First-principles data

compound & system & theory & remark & quadrupole coupling C_Q of ⁷¹Ga [MHz] \\
\hline
amorphous oxide of In and Ga in the atomic ratio 1:5 & Ga atom (bonded to 4 O; to 5 O without the defect; 2.16 Å from the defect) at an O vacancy (charge +2; the missing O was bonded to 3 Ga; nearest metals Ga at 1.9 Å, Ga at 2.2 Å, Ga at 2.8 Å, Ga at 3.0 Å and Ga at 3.3 Å) & HSE06 on r2SCAN geometries & such values missed their lab check; a learned potential made the glass; includes a lasting rearrangement of the glass & -16.0 \\